When Y4N2S3 (No. 12) (at 300 K) is calculated with r²SCAN, the a-axis lattice thermal conductivity of a single 100 nm grain is 3.8 W m-1 K-1, the lattice thermal conductivity along the b axis within a single 100 nm grain is 8.7 W m-1 K-1 and the single-grain lattice thermal conductivity κ_l (c axis, 100 nm grain) is 4.1 W m-1 K-1.
We ran r²SCAN on Ba5Re3O15Cl (P63cm) (remark: signs depend on the cell's orientation) and found that its piezo coefficient d15 is -10.2 pC/N, its piezo coefficient d31 is 3.2 pC/N and its piezo coefficient d33 is -6.8 pC/N.
We ran HSE06 on the Se 3d5/2 XPS peak of GeSe2 (No. 43) and found that its binding energy E_B (E_VBM = 0) is 52.53 eV.
When Ba2Zn2Bi2O (No. 194) is calculated with r²SCAN+SOC (remark: The undoped crystal's own electrons and holes change the coefficient by 10 μV/K or more up to 10¹⁸ per cm³ at 300 K, up to 10¹⁹ at 600 K and up to 10²⁰ at 900 K, and the second set's often at heavier doping and lower temperature too. Those values, of which some even have their sign reversed, hang on the gap, and on giving electrons and holes the same relaxation time. r2SCAN can close a real gap. HSE06 gives these bands a gap of 0.02 eV), the a-axis electrical conductivity per relaxation time σ/τ of the undoped material at 300 K is 0.54 ×10¹⁸ per Ω m s, the a-axis electrical conductivity per relaxation time σ/τ of the undoped material at 600 K is 1.9 ×10¹⁸ per Ω m s and the a-axis electrical conductivity per relaxation time σ/τ of the undoped material at 900 K is 4.1 ×10¹⁸ per Ω m s.